HSE run on AgSbSn in I4mm (remark: doubtful: it relaxed to a cell whose proportions differ from the given one's by over 8%) finished: ΔE_f = 0.14 eV atom⁻¹
PET-OMat-S+D3(BJ) (machine-learned potential) run on NaLi2H3I2ClBr3 in P1 finished: V/N = 25.9 Å3/atom
r²SCAN run on ordered Rb0.5K1.5ZnSe2 in Cm finished: ΔE_f = -1.23 eV atom⁻¹
r²SCAN run on D022 TiAl3 finished: ΔE_f = -0.44 eV atom⁻¹; vs measured: formation enthalpy -34 kcal/mol, or -0.369 eV/atom